DFT results

PBE0-D3(BJ)/SMD//B3LYP-D4 gives the aqueous cleavage of the Si-O bond of Si(OH)3-OSi(OH)3 (a cluster model of SiO2) by H2SO4 (3 further explicit waters, etchant at 1 mol/L, its parts already together, associative path) (remark: this method missed its lab check) a G_rel of the reactant complex (RC) at 25 °C, with the infinitely separated reactants set to zero of 1.6 kJ mol⁻¹, a ΔG at 25 °C from the separated reactants to the first transition state (Si–O bond formation with hydrogen transfer) of 58.6 kJ mol⁻¹, a G(first intermediate, adduct) − G(separated reactants) at 25 °C of 52.9 kJ mol⁻¹, a Gibbs free energy of the second transition state (H transfer) relative to the separated reactants at 25 °C of 61.6 kJ mol⁻¹, a Gibbs free energy of the second intermediate (adduct) relative to the separated reactants at 25 °C of 58.2 kJ mol⁻¹ and a G(product complex) − G(separated reactants) at 25 °C of 26.3 kJ mol⁻¹.